{"compound": "cubic ScPt (110)/cubic LuS (100) interface", "method": "r2SCAN+rVV10", "ideal work of separation [J/m2]": 1.51, "closest atomic contact across the interface [Å]": 2.72, "work function of ScPt minus that of LuS [eV]": 1.26}
{"compound": "interfacial Si impurity occupying the Al, Ga or In site in the In0.5Al0.5As-on-In0.5Ga0.5As(001) heterostructure", "system": "0.72×10¹⁴ cm⁻²", "method": "r²SCAN", "dopant energy at the interface relative to that in bulk In0.5Ga0.5As [eV]": 0.06, "dopant energy at the interface relative to that in bulk In0.5Al0.5As [eV]": -0.26}
{"compound": "AlAs/In0.1875Al0.8125P on AlAs(001)", "method": "HSE06 + SOC", "conduction band offset (In0.1875Al0.8125P relative to AlAs) [eV]": -0.266, "valence band offset (AlAs relative to In0.1875Al0.8125P) [eV]": 0.286, "calculated energy gap of AlAs [eV]": 1.992, "calculated energy gap of In0.1875Al0.8125P [eV]": 2.013}
{"compound": "antifluorite Rh2P (111)/trigonal MgBe2N2 (0001) interface", "method": "r2SCAN+rVV10", "closest atomic contact across the interface [Å]": 2.30, "interface dipole [eV]": 0.88}
{"compound": "cubic CdTe (110)/loellingite FeAs2 (010) interface", "method": "r2SCAN+rVV10", "ideal work of separation [J/m2]": 0.56, "closest atomic contact across the interface [Å]": 2.59, "interface dipole [eV]": -0.41}
{"compound": "amorphous Si0.8Ta0.2O2.1 on InGaAs2", "method": "dielectric-dependent PBE0", "remark": "a learned potential made the glass; this method failed its lab check", "calculated dielectric film band gap (E_g) [eV]": 8.244}
{"compound": "4H-SiC covered by a-Sm0.7Nb0.3O1.8", "method": "dielectric-dependent PBE0", "remark": "a learned potential made the glass; 4f levels left out", "calculated dielectric film band gap (E_g) [eV]": 5.380}
{"compound": "Pm-3m Fe4N(110) on P-4m2 HgCdTe2(100) [zincblende (110)]", "method": "r2SCAN+rVV10", "remark": "this method failed a lab check: work of separation", "ideal work of separation [J/m2]": 1.96}
{"compound": "ScRh–α-Ga2O3 (0001) interface", "method": "r2SCAN with HSE06 band edges", "remark": "this method failed its lab check", "electron injection barrier [eV]": 0.28, "hole injection barrier [eV]": 4.34}
{"compound": "Al0.4375Ga0.5625Sb/GaSb on GaSb(001)", "method": "HSE06 + SOC", "conduction band offset (GaSb relative to Al0.4375Ga0.5625Sb) [eV]": -0.340, "valence band offset (Al0.4375Ga0.5625Sb relative to GaSb) [eV]": -0.190, "calculated energy gap of Al0.4375Ga0.5625Sb [eV]": 1.120, "calculated energy gap of GaSb [eV]": 0.589}
{"compound": "C-type Lu2O3 (100)/orthorhombic ScAlN2 (010) [wurtzite (10-10)] heterointerface", "method": "r2SCAN+rVV10 with HSE06 band edges", "valence band offset (Lu2O3 relative to ScAlN2) [eV]": -1.17, "conduction band offset (Lu2O3 relative to ScAlN2) [eV]": 0.34}
{"compound": "Zn0.75Cd0.25S0.75Se0.25/Zn0.5Mg0.5Se (substrate: ZnSe(001))", "method": "HSE06 + SOC", "conduction band offset (Zn0.5Mg0.5Se relative to Zn0.75Cd0.25S0.75Se0.25) [eV]": 0.401, "valence band offset (Zn0.75Cd0.25S0.75Se0.25 relative to Zn0.5Mg0.5Se) [eV]": -0.047, "calculated energy gap of Zn0.75Cd0.25S0.75Se0.25 [eV]": 2.512, "calculated energy gap of Zn0.5Mg0.5Se [eV]": 2.867}
{"compound": "Mg2La on InP(001)", "method": "r²SCAN", "interfacial energy [J/m2]": -1.61}
{"compound": "Im-3 IrAs3(100) on Pnma MoO3(100)", "method": "r2SCAN+rVV10 with HSE06 band edges", "valence band offset (IrAs3 relative to MoO3) [eV]": 3.24, "conduction band offset (IrAs3 relative to MoO3) [eV]": 0.77}
{"compound": "cubic LaMg (111)/cubic HfO2 (111) interface", "method": "r2SCAN+rVV10", "remark": "this method failed a lab check: work of separation", "ideal work of separation [J/m2]": 1.28}
{"compound": "Sb (0001)/rutile-structured SiO2 (110) interface", "method": "r2SCAN+rVV10 with HSE06 band edges", "electron injection barrier [eV]": 3.00}